First-principles data

Task: estimate the hybrid DFT (HSE06) result for triclinic Bi₂Cs₂O₅ (space group P1) (-0.75% uniaxial strain along [100]).
Answer: calculated energy band gap 2.40 eV

Q: What does PET-MAD-S 1.6 (machine-learned potential) give for Cs4Au2PBi (space group Amm2)?
A: The cell volume per atom is 39.6 Å^3/atom.

Task: estimate the r2SCAN+D3(BJ) result for Sc3PtGa5 (space group P-62m).
Answer: E_f -0.91 eV per atom

Task: estimate the DFT-PBEsol result for BaC2 (space group C2/m).
Answer: softest optical mode frequency at q = 0 (negative if unstable) 37.20 cm^-1, mean high-frequency relative permittivity 3.739 and mean long-wavelength refractive index 1.934